Simulation summary

HSE06 gives O vacancy with 2 added F atoms near the monoclinic HfO$_2$(001)/amorphous SiO$_2$ interface (5.9 Å from interface 1 in m-HfO$_2$) (remark: one site in one model; its depth differs with its charge; not checked against measurements) a binding energy of 2 F relative to free atoms (positive = bound), in charge state +2 before and after of 6.43 eV, a binding energy of 2 F relative to free atoms (positive = bound), in charge state +1 before and after of 8.71 eV, a binding energy of 2 F relative to free atoms (positive = bound), in charge state 0 before and after of 11.38 eV, a binding energy of 2 F relative to free atoms (positive = bound), in charge state -1 before and after of 11.20 eV, a binding energy of 2 F relative to free atoms (positive = bound), in charge state -2 before and after of 11.12 eV and a binding energy (positive if bound) relative to 2 free F atoms (Fermi level at the VBM of monoclinic HfO2) of 6.43 eV.
HSE06 gives an O vacancy with added 2 F near the interface of SiO2 on relaxed Si0.5Ge0.5(001) (0.0 Å deep in a-SiO$_2$, measured from interface 1) (remark: one site in one model; not checked against measurements) a binding energy of 2 F relative to free atoms (positive = bound), in charge state 0 before and after of 9.60 eV, a binding energy of 2 F atoms with respect to free atoms, positive for bound, Fermi level at the Si$_{0.5}$Ge$_{0.5}$ valence-band edge of 9.60 eV, an energy to remove 2 F atoms to the free-atom limit, Fermi level at the Si$_{0.5}$Ge$_{0.5}$ midgap of 9.60 eV and an E$_b$ relative to 2 isolated F atoms (E$_b$ > 0 if bound), E$_F$ at the conduction band minimum of Si$_{0.5}$Ge$_{0.5}$ of 9.60 eV.